Task: estimate the DD-r2SCAN result for a vacancy of O in θ-Al2O3 (space group C2/m) (on the O site with 3 Al neighbours at a mean 1.83 Å, net spin 1 μB at charge +1 and 0 μB at charge 0, in a metastable form at charge 0) (remark: one charge is never the lowest (negative U); such values missed their lab check).
Answer: vertical emission energy for recombination of a conduction band electron with the defect in charge state +1 2.38 eV, vertical defect-to-conduction-band transition energy, initial charge 0 5.68 eV, vertical optical emission energy, defect to valence band, charge 0 before capture 2.97 eV and vertical valence-band-to-defect transition energy, initial charge +1 6.27 eV

Task: estimate the DFT (r2SCAN) result for the v<sub>Si</sub>–H<sub>i</sub> complex in low quartz (silica) (total spin moment of 1 μB in the 0 charge state and 0 μB in the -1 charge state, with a metastable structure in the -1 charge state) (remark: such energies were too low in their lab check).
Answer: vertical emission energy for recombination of a conduction band electron with the defect in charge state 0 1.34 eV, vertical defect-to-conduction-band transition energy, initial charge -1 5.43 eV, vertical optical emission energy, defect to valence band, charge -1 before capture 1.17 eV and vertical valence-band-to-defect transition energy, initial charge 0 5.27 eV